Calculated properties

| Formula | System | Functional | Remark | Area share of the (110) faces [%] | Area share of the (101) faces [%] | Area share of the (100) faces [%] | Area share of the (001) faces [%] |
|---|---|---|---|---|---|---|---|
| Wulff shape of rutile (P42/mnm) GeO2 | with water at a chemical potential of -1.5 eV from a free molecule's energy at 0 K, built from the faces (001), (100), (101), (110) | r2SCAN+rVV10 | not checked against measurements | 44 | 37 | 17 | 2 |